Compound  Space group  Theory  Remark  Highest-frequency Γ mode without LO–TO splitting [cm⁻¹]
HfZr4  I4/m  PBEsol  without LO-TO splitting  165
Cs2Se  Fdd2, orthorhombic  HSE06  without LO-TO splitting  98